Simulation summary

Formula; Symmetry; System; Theory; Remark; Result
Sc2Si; P-3m1, No. 164; -; optPBE-vdW; -; "density of states within about 0.2 eV of the Fermi level 1.313 states/eV per atom; mean Fermi velocity 1.874 10⁵ m/s"
orthorhombic NiGe; Pnma; -; r2SCAN+SOC; -; density of states within about 0.2 eV of the Fermi level 0.306 states/eV per atom
ordered Zr0.5Ti1.5BS; P3m1, No. 156; -; r²SCAN; -; density of states within about 0.2 eV of the Fermi level 0.479 states/eV per atom
Hf2YB6; P6/mmm, No. 191; on the lattice of ScHf2B6; mBEEF; -; density of states within about 0.2 eV of the Fermi level 0.141 states/eV per atom
In2AuPd; P4/mmm, No. 123; -; HISS; -; "density of states within about 0.2 eV of the Fermi level 0.241 states/eV per atom; mean Fermi velocity 10.95 10⁵ m/s"
Ga5Mg; R32, No. 155; -; LDA; -; density of states within about 0.2 eV of the Fermi level 0.348 states/eV per atom
LiNiRhSc; F-43m, No. 216; -; GGA-PBEsol; -; "density of states within about 0.2 eV of the Fermi level 0.353 states/eV per atom; mean Fermi velocity 6.485 10⁵ m/s; shear modulus (Hill average) 41.01 GPa; Young's modulus (Hill average) 109.9 GPa; elastic constant C11 150.3 GPa; elastic constant C12 96.93 GPa"
CTe; P213, No. 198; -; vdW-DF3-opt2; doubtful; density of states within about 0.2 eV of the Fermi level 0.346 states/eV per atom